Simulation summary

When a Zn atom (bonded to 3 O; to 4 O without the defect; 2.89 Å from the defect) at interstitial H (charge +1; as a hydroxyl; nearest metals Zn at 2.4 Å, Zn at 2.5 Å, Zn at 2.6 Å, Zn at 2.8 Å and Zn at 2.9 Å) in amorphous oxide with a metal composition of In:Ga:Zn = 1:3:6 is calculated with HSE06 on r2SCAN geometries (remark: such values missed their lab check; a learned potential made the glass; includes a lasting rearrangement of the glass), the ⁶⁷Zn quadrupole coupling C_Q (eQV_zz/h) is 55.2 MHz.
When a slab model of the orthorhombic Pca21 HfO2 (001) surface (free-standing, 6 cation layers) (polar axis along c, uptake of 1 H2O per face per 26 Å² cell, face polarity as cut) is calculated with r2SCAN on r2SCAN+rVV10 geometries (remark: not checked against measurements), the energy of the parent bulk crystal relative to the bulk monoclinic (P21/c) phase is 61.7 meV per cation.
We ran transition-state theory on rev-vdW-DF2//r2SCAN+rVV10 on (cyclopentadienyl)tris(dimethylamido)hafnium adsorbed on a full inhibitor layer of hexanethiol (bound by HexSH → C6H13S* + ½ H2; 6.1 per nm²) on bare Cu(111) (1.48 nm² cell, gas at 10 Pa) (remark: not checked against measurements; with estimated vibrations) and found that its common logarithm of the fraction of sites occupied by the intact molecule at equilibrium at 250 °C, disregarding reactions is -12.1.
We ran PBEsol on the Σ37 (743)[-111] symmetric tilt grain boundary in diamond-cubic Si (remark: from thin grains and few k-points, so it can be tenths of an eV off; may depend on the cell's size) and found that its calculated E_g is 0.73 eV.
We ran LAK on r2SCAN geometries on InGaZnO4 (R3m) with Zr on 11.1% of the In sites (1.4×10²¹ cm⁻³) (crystal with Ga and Zn in separate layers, periodic array of neutral dopants, at the undoped r2SCAN lattice, no spin-orbit coupling) (remark: the same calculation in HSE06 missed its lab check) and found that its calculated carrier-induced bandgap shift at matched electron density (undoped host, uniform neutralising background) is 0.017 eV, its increase in the optical gap ΔE_g,opt (undoped host, equal electron density in jellium) is 1.343 eV, its m*_e,opt of the undoped host at matched carrier density with jellium compensation is 0.465 m0 and its unscreened plasma energy ħω_p of the undoped host at the same electron density in jellium is 2.01 eV.
We ran HSE06 on r2SCAN geometries on an O atom (bonded to 1 In and 2 Ga; to 1 In and 3 Ga without the defect; 2.21 Å from the defect) at an O vacancy holding one H (charge +1; as H on metal; the missing O was bonded to 2 In and 1 Ga; nearest metals In at 2.0 Å, In at 2.4 Å, Ga at 2.4 Å, Ga at 3.2 Å and Zn at 3.5 Å) in amorphous In-Ga-Zn oxide (In:Ga:Zn = 3:1:2) (remark: such values missed their lab check; a learned potential made the glass) and found that its ¹⁷O quadrupolar coupling constant C_Q is 3.56 MHz.
When an N dangling bond bonded to three Ga, close to the interface of Si3N4 on polar GaN faces (GaN side, 1.1 Å from interface 2 (N-polar (000-1) GaN/Si3N4), E_F = 0 at the VBM of GaN, molecular H2 reservoir) is calculated with r²SCAN (remark: one site in one model; not checked against measurements), the formation energy relative to the H-passivated site (q = 0) is 2.49 eV and the formation energy relative to the H-passivated site (q = -1) is 3.36 eV.
When the In-Pd complex formed by replacing two Ag atoms with one In and one Pd in silver (Fm-3m, No. 225) (separated by 2.79 Å, their lattice sites by 2.90 Å, 4 host atoms adjacent to both, 108-site supercell) is calculated with PBEsol on rescaled r2SCAN geometries (remark: the same calculation in r2SCAN missed its lab check on indium's pairs in Cu and Ag), the E_b (positive if bound) is 0.111 eV.
When the reaction CH2C* → CH2* + C* on Si-terminated IrSi(011) (axes b < a < c) is calculated with harmonic transition-state theory on optB88-vdW//rev-vdW-DF2 (remark: the same calculation in rev-vdW-DF2 missed its lab check on barriers; the barrier may be too low, as DFT didn't follow the whole path), the base-10 logarithm of the forward reaction rate constant in s⁻¹ at 200 °C is -7.6, the base-10 logarithm of the forward reaction rate constant in s⁻¹ at 300 °C is -4.0, the base-10 logarithm of the forward reaction rate constant in s⁻¹ at 400 °C is -1.4 and the common logarithm of the rate constant of the back reaction in s⁻¹ per site, at 300 °C and unit coverages is 6.9.
When CH3CH(CH3)NCHCH adsorbed on NiSi(111) exposing both Ni and Si atoms is calculated with rev-vdW-DF2 (remark: this method missed its lab check), the formation energy relative to CH4(g), NH3(g) and H2(g) is 2.86 eV.
We ran optB88-vdW//PBE0-D3(BJ) on the gas-phase reaction BHF2 → BF2 + H (remark: not checked against measurements) and found that its Δ_rH(298 K) is 442.2 kJ mol⁻¹.
When Ge on Ga's site next to interstitial H in wurtzite GaN (P63mc) (charge 0, Cs symmetry, local vibrational mode: the highest of 3, mainly a stretch of Ge-H) is calculated with r²SCAN, the harmonic wavenumber ν̃ is 1717 cm^-1 and the harmonic frequency with the defect's H replaced by D is 1230 cm^-1.
When Cr on Si's site in beta-Si3N4 (P63/m) (net spin 1 μB at charge +1 and 2 μB at charge 0) is calculated with HISS (remark: such values missed their lab check), the vertical emission energy for recombination of a conduction band electron with the defect in charge state +1 is 5.34 eV and the vertical photoionisation energy for hole release from charge state +1 is 1.29 eV.
We ran rev-vdW-DF2 on Au adatom on a freestanding 2H-WS2 monolayer (remark: not checked against measurements) and found that its binding energy of the free neutral atom to the sheet (positive if bound) is 0.83 eV.
When a Zn atom (neighbours O at 1.92, 1.95 and 1.96 Å; nearest metal Zn at 2.53 Å; 2.19 Å from the defect) with the most spin in its sphere at an O vacancy (charge +1; the missing O was bonded to 5 Zn; nearest metals Zn at 2.2 Å, Zn at 2.2 Å, Zn at 2.3 Å, Zn at 2.4 Å and Zn at 2.7 Å) in amorphous GaZnO_x (Ga/Zn = 1/5) is calculated with LAK on r2SCAN geometries (remark: not checked against measurements; a learned potential made the glass; it may ionize in a larger cell; the isotropic part lacks core polarization; this form is never the stable one in HSE06), the ⁶⁷Zn Fermi contact coupling constant is 238 MHz, the principal ⁶⁷Zn HFCC (smallest in magnitude) is 226 MHz, the ⁶⁷Zn hyperfine principal value (intermediate in magnitude) is 230 MHz and the principal ⁶⁷Zn hyperfine coupling constant of largest magnitude is 257 MHz.
We ran r²SCAN on zinc replacing aluminum in aluminum antimonide (net charge -1 e) and found that its separation between the zinc atom and each of its 4 nearest antimony atoms is 2.64 angstrom and its radial force constant k_r between Zn and each of its 4 nearest Sb neighbours is 3.9 eV/Å².
We ran HISS on Y on Al's site near the interface of amorphous Al2O3 on amorphous In3GaZn2O8 (0.5 Å into the amorphous In3GaZn2O8 from interface 1, at a site bonded to 5 O, Fermi level at the VBM of amorphous In3GaZn2O8, against hcp Y and fcc Al) (remark: one site in one model; a hybrid's energy for a metal is a doubtful reference; not checked against measurements) and found that its ΔH_f (q = 0) is -0.58 eV.
We ran transition-state theory on rev-vdW-DF2//r2SCAN+rVV10 on the etch step *NH + HCl(g) → Cl (on 1 Al) + *NH-H (HCl splitting its H-Cl bond; once the site has reacted with 1 HCl) on AlN(10-10) (clean surface) (in-plane cell area of 0.93 nm²) (remark: not checked against measurements) and found that its log10 of the forward rate per vacant site (s⁻¹) from the gas at a reactant partial pressure of 1 Torr and 600 °C is 4.7, its log10 of the forward rate constant (s⁻¹) at 25 °C, starting from the adsorbed reactant is 8.9, its log10 of the forward rate constant (s⁻¹) at 250 °C, starting from the adsorbed reactant is 10.2 and its log10 of the forward rate constant (s⁻¹) at 600 °C, starting from the adsorbed reactant is 11.0.
We ran r²SCAN on a substitutional oxygen atom in germanium (at the measured lattice, charge -2, atom: O with 2 Ge at 1.82 to 1.83 Å, part of the defect) and found that its ground-state partial charge on oxygen from Bader analysis is -1.22 e.
We ran B2GP-PLYP-D3(BJ)//ωB97X-D3(BJ) on the gas-phase electron-impact dissociative ionization Fe(O2CH) + e⁻ → Fe⁺ + O2CH + 2e⁻ (remark: not checked against measurements; a ground state's spin is unsure) and found that its 0 K thermochemical threshold energy is 11.62 eV.
We ran HSE06 on copper replacing indium in indium antimonide (remark: this charge state isn't settled) and found that its distance between Cu and its nearest neighbor Sb in the 0 charge state is 2.55 angstrom, its displacement of Cu from the lattice site in charge state 0 is 0.06 angstrom, its distance between Cu and its nearest neighbor Sb in the -1 charge state is 2.56 angstrom, its displacement of Cu from the lattice site in charge state -1 is 0.06 angstrom, its distance between Cu and its nearest neighbor Sb in the -2 charge state is 2.56 angstrom and its displacement of Cu from the lattice site in charge state -2 is 0.07 angstrom.
When the short-circuited Ru/wz-GaN/Ru heterostructure with all layers (0001)-oriented (8 cation planes thick, hcp Ru strained to fit the film, abrupt single-domain model) is calculated with LDA on r2SCAN+rVV10 geometries (remark: the same calculation in r2SCAN+rVV10 missed its lab check; includes any change in the interface's bonding), the change in electron barrier height on polarisation reversal (pointing away from the electrode minus towards it) is -0.53 eV.
When Y_N in free-standing monolayer h-BN is calculated with HSE06 (remark: the same atoms are lower as another defect; not checked against measurements), the formation energy when neutral (from hcp Y and N2 gas) is 9.83 eV.
When the reaction Al(CH3)3Cl* + TiCpCl2* → Ti(CH3)CpCl2* + Al(CH3)2Cl* on Al-terminated γ-TiAl(110) is calculated with r2SCAN+rVV10//rev-vdW-DF2 (remark: the same calculation in rev-vdW-DF2 missed its lab check; the energy of spin polarization is rev-vdW-DF2's; a lower minimum lies just before the saddle; only an estimate, as no saddle converged; the slab's lower magnetic state isn't used), the activation energy E_a (reference: reactants adsorbed separately) is 1.67 eV.